Computed values

the reaction BF* → B* + F* on Mo(110) by optB88-vdW//rev-vdW-DF2 (remark: not checked against measurements) -> surface reaction energy ΔE, each adsorbate in its own cell 0.35 eV
OH-terminated amorphous SiO$_{2}$ (4.1 OH nm⁻²), reaction O-H* + AlCl3 → O-AlCl2* + HCl, slab cell with a surface area of 1.45 nm² by HSE06-D3(BJ)//r²SCAN+rVV10 (remark: not checked against measurements; one patch of a glass that a learned potential made; the slab has a lower form) -> reaction energy to the adsorbed products, relative to the separated reactants -1.17 eV, overall energy change of reaction from isolated reactants to isolated products -0.85 eV, desorption energy E$_{des}$ of the gas-phase product 0.31 eV
CH$_{3}$CH$_{2}$C(C)O(a) → CH$_{3}$CHC(C)O(a) + H(a) on the Ru(10$\bar{1}$5) facet by RPBE//rev-vdW-DF2 (remark: not checked against measurements) -> surface reaction energy ΔE, each adsorbate in its own cell -0.40 eV